Calculated properties

hexagonal AlMgY (space group P6₃/mmc) (gap: HSE06, wavelength: 365, period: 100, width: 30, height: 150) was studied in Meep, on PBEsol, where its wire-grid extinction ratio at 365 nm equals 31.5 dB and its wire-grid transmittance at 365 nm equals 68 %.
Within the Boltzmann equation for a metal (r²SCAN, scaled by Ziman's formula, with PBEsol's spin-orbit correction), orthorhombic GaIn₂Au₃ (space group Cmcm) is found to have a phonon-limited resistivity at 77 K by Ziman's formula in r2SCAN, with any correction for spin-orbit coupling of 4.07 μΩ cm.
Mg2SbN (space group Cmcm) was studied in DFT (r2SCAN), where its density equals 4.31 g/cm³, its energy above competing phases equals 151 meV/atom, its cohesive energy equals 3.24 eV/atom and its states at Fermi level equals 0.29 per eV per atom.
Within r²SCAN+U, SrTh4V6O24 (space group C2) is found to have a density of 6.02 g/cm³ and an energy above competing phases of 5 meV/atom.
B2 ZnPd (space group Pm3̄m) was studied in DFT (r2SCAN), where its energy of formation equals -0.58 eV/atom.
triclinic Si₃As₄O₁₂ (space group P1) was studied in r²SCAN+rVV10, where its volume equals 14.3 Å³/atom.
Within DFT (r2SCAN), rhombohedral Rh₂H (space group R3̄m) is found to have a root-mean-square Fermi velocity of 4.65 10⁵ m/s, a plasma frequency along a of 8.01 eV, a plasma frequency along b of 8.01 eV and a plasma frequency along c of 7.03 eV.
A (101̄7) slab of rhombohedral tantalum hemicarbide (space group R3̄m) was studied in r²SCAN+D4, where its work function equals 3.86 eV.
Within DFT (r2SCAN), monoclinic W₂VCa₂Rb₃O₁₂ (space group C2/c) is found to have a shear modulus of 25 GPa and a Young's modulus of 61 GPa.
Within DFT (r2SCAN), rhombohedral Ni₃CoP₈ (space group R3̄) is found to have a net moment of 0.00 μB/atom.
rhombohedral thallium indium diselenide (space group R3̄m) was studied in DFT (r2SCAN), where its static permittivity equals 39.7.
orthorhombic Ga₄Zn₂Ir₄OsRuGe₄ (space group Pnn2) was studied in DFT (r2SCAN), where its net moment equals 0.00 μB/atom.
Within r²SCAN+DMFT at 600 K with a fixed double counting, γ2-Al₈Mn₅ (double counting: fixed, bands: r2scan, kelvin: 600) is found to have a resistivity's change with a tenth of the assumed scattering rate of 2 %, a paramagnet's power factor at 600 K by DMFT of 0.3 μW/(cm K²) and a paramagnet's electronic thermal conductivity at 600 K by DMFT of 5.4 W/(m K).
Within Boltzmann equation in PET-MAD, on a structure that the potential relaxed and DFT didn't, cubic Al₆Tl₄K₄Si₆O₂₄ClF (space group P23) (temperature: 300) is found to have a mean lattice thermal conductivity at 300 K by the Boltzmann equation in a learned potential of 1.17 W/(m K), a lattice thermal conductivity in its best direction at 300 K by the Boltzmann equation in a learned potential of 1.17 W/(m K), a lattice thermal conductivity in its worst direction at 300 K by the Boltzmann equation in a learned potential of 1.17 W/(m K), a ratio of the best direction's lattice thermal conductivity to the worst's at 300 K by the Boltzmann equation in a learned potential of 1.00, a mean lattice thermal conductivity with one isotope of each element at 300 K by the Boltzmann equation in a learned potential of 1.17 W/(m K) and a mean width of the phonons, as a share of their frequency, at 300 K by the Boltzmann equation in a learned potential of 4.85 %.
Within DFT (r2SCAN), rock-salt yttrium nitride (space group Fm3̄m) (temperature: 300, carriers: holes, doping: 19) is found to have a mobility of holes at 300 K by AMSET along the second-best axis of 126 cm²/(V s), a share of polar phonons in the pure crystal's scattering of holes at 300 K of 95 %, a rate at which polar phonons scatter holes in the pure crystal at 300 K of 22.9 per ps, a mobility with 10¹⁹ holes per cm³ at 300 K by AMSET of 100 cm²/(V s), a conductivity with 10¹⁹ holes per cm³ at 300 K by AMSET of 160 S/cm and a peak power factor with holes at 300 K by AMSET along the best axis of 10.5 μW/(cm K²).
Within phonons at Γ and the response to a field (r²SCAN), tetragonal GaAg₂BO₄ (space group I4̄) is found to have a static permittivity, as AMSET was given it of 11.1 and a polar phonon's effective energy of 48 meV.
Within DFT (PBEsol), monoclinic VTi₃N₃ (space group Cm) is found to have an energy of formation of -1.64 eV/atom.
Within a learned potential, on a structure that the potential relaxed and DFT didn't, trigonal In₂CaSbAs (space group P3̄m1) is found to have a volume by a learned potential, on a structure that it relaxed and DFT didn't of 28.66 Å³ per atom, a formation energy by a learned potential, on a structure that it relaxed and DFT didn't of -0.591 eV per atom and an energy above rivals by a learned potential, on a structure that it relaxed and DFT didn't of 21 meV per atom.
Within DFT (r2SCAN), tetragonal ordered K₀.₅Li₀.₅Si (space group I4₁/acd) is found to have a volume of 28.7 Å³/atom.
cubic AlCo₈Ta₇Ge₈ (space group F4̄3m) was studied in DFT (r2SCAN), where its density equals 10.73 g/cm³, its cohesive energy equals 5.73 eV/atom and its states at Fermi level equals 0.512 per eV per atom.
Within DFT (r2SCAN), a (112̄0) slab of hexagonal RhAlSr₂O₆ (space group P6₃/mmc) is found to have a surface energy of 1.09 J/m2.
rhombohedral ScCu₇La₆O₁₄ (space group R3̄) was studied in r²SCAN, at 300 K with vibrations, where its volume at 300 K with vibrations by r2SCAN equals 17.32 Å³ per atom.
trigonal Zr₂HfSe₆ (space group P3̄1m) was studied in r²SCAN+rVV10, where its density equals 6.04 g/cm³, its energy above competing phases equals 0 meV/atom and its cohesive energy equals 5.43 eV/atom.
trigonal Sn₂Ir₂Mg (space group P3̄m1) was studied in DFT (r2SCAN), where its net moment equals 0.00 μB/atom.